Simulation summary

| formula | symmetry | functional | result |
|---|---|---|---|
| Y2Al2Se | R-3m | DFT (PBEsol) | lowest optical phonon frequency at Γ (imaginary shown as negative) 130.3 cm-1; basal-plane resistivity due to electron-phonon scattering at room temperature 30.15 micro-ohm cm; phonon-induced electrical resistivity in the c direction at room temperature 31.93 micro-ohm cm; e-ph coupling constant 0.223; electron mean free path at room temperature 13.95 nm |
| Mg3AsBr3 | Pm | r2SCAN meta-GGA | lowest optical phonon frequency at Γ (imaginary shown as negative) 38.36 cm-1; direction-averaged optical dielectric constant 3.570; direction-averaged n(0) 1.889 |
| Ga2NP | P3m1 | r2SCAN meta-GGA | lowest optical phonon frequency at Γ (imaginary shown as negative) 70.14 cm-1 |
| MgSnO3 | P2_1/m | rVV10 | lowest optical phonon frequency at Γ (imaginary shown as negative) 83.41 cm-1 |